Calculated properties

a-Ga₀.₇Al₀.₃O₁.₅/4H-SiC interface / r²SCAN with hybrid band edges (remark: a learned potential made the glass) / VBO (4H-SiC − Ga₀.₇Al₀.₃O₁.₅) 2.746 eV
LaAlO₃(011̄2) [R3̄c] deposited on Ni(100) [Fm3̄m] / r²SCAN+rVV10 (remark: an idealized interface; this method failed its lab check) / inverse interfacial capacitance density including ionic relaxation 2.0 m²/F / ΔEOT (relaxed ions) 0.7 Å
PbTiO₃/KTaO₃ interface on SrTiO₃(001) / a dielectric-dependent hybrid + spin-orbit coupling (remark: this method failed a lab check: barrier for electrons) / CBO (KTaO₃ − PbTiO₃) 0.133 eV
Fm-3m Co(110) on I23 Bi12SiO20(110) / r²SCAN+rVV10 with HSE06 band edges (remark: this method failed a lab check: a barrier's change between two metals on one substrate) / φ_Bp 2.03 eV